| Formula | Space group | Case | Method | G0W0 quasiparticle band gap including spin-orbit coupling (r2SCAN starting point) [eV] | Splitting between majority- and minority-spin CBMs in r²SCAN-based G0W0 with spin-orbit interaction [eV] | E(lowest empty d) − E_CBM (G₀W₀/r²SCAN + SOC) [eV] |
|---|---|---|---|---|---|---|
| NiMn2O4 | Imma | start: r²SCAN | spin-polarised G0W0@r2SCAN (with PBEsol+U's spin-orbit coupling added) | 1.07 | 0.68 | 0.00 |
| CdNi2O3 | P-3m1 | start: r²SCAN | spin-polarised G0W0@r2SCAN (with PBEsol+U's spin-orbit coupling added) | 1.39 | 0.00 | 2.04 |
| MnHf(BO3)2 | R-3 | start: r²SCAN | spin-polarised G0W0@r2SCAN (with PBEsol+U's spin-orbit coupling added) | 6.34 | 0.00 | 0.00 |
| ilmenite-type NiMnO3 | R-3 | start: r²SCAN | spin-polarised G0W0@r2SCAN (with PBEsol+U's spin-orbit coupling added) | 2.44 | 0.08 | 0.00 |
| cobalt(II) chromate | Cmcm | start: r²SCAN | spin-polarised G0W0@r2SCAN (with PBEsol+U's spin-orbit coupling added) | 1.87 | 0.00 | 0.00 |
| calcite-type ferric borate | R-3c | start: r²SCAN | spin-polarised G0W0@r2SCAN (with PBEsol+U's spin-orbit coupling added) | 3.26 | 0.00 | 0.00 |